Simulation summary

Within DFT (PBEsol), cubic UPdAu4 in F-43m is found to have a volume of 18 Å³/atom. orthorhombic Cu3ZnAl2 in Imma was studied in PET-OMAD-S (machine-learned potential), where its volume equals 13 Å³/atom. Na2CdSTe in P3m1 was studied in DFT (PBEsol), where its volume equals 26 Å³/atom. Within r2SCAN meta-GGA, cubic LaAgZn2 in Fm-3m is found to have a volume of 21 Å³/atom.